Simulation summary

optB88-vdW gives the (10-10) surface of HfReSi in P-62m (12.0 Å film) a near-Fermi-level density of states (DOS, window half-width ≈ 0.2 eV) of 0.478 states/eV per atom.